DFT results

## amorphous Si$_2$N$_2$O terminated with 1.7 NH$_2$, 3.4 OH and 3.4 NH groups per nm², etch step (*NH)2(*O)Si(OH) + HF(g) + HF(g) → (*NH)2SiF(OH) + *OH + HF(g) (HF breaking the Si-O back bond, with a second HF as the proton's relay), 1.18 nm² slab cell, reaction at the Si with starting bonds of 1.62 and 1.66 Å to O and 1.70 and 1.73 Å to N, of which the 1.66 Å one is cleaved
r2SCAN+rVV10 results
remark: one patch of a glass that a learned potential made; one site of one small amorphous model; the surface is metastable, as it has a lower form
lower bound on the imaginary frequency of the transition state: 210 cm-1